Computed values

Compound  Symmetry  Method  Mean interatomic distance between nickel and its 9 nearest neighbouring atoms [Å]  Mean interatomic distance between palladium and its 9 nearest neighbouring atoms [Å]
Hf<sub>4</sub>Ti<sub>4</sub>NiPd<sub>3</sub>  Pm, #6  r²SCAN  2.726  2.793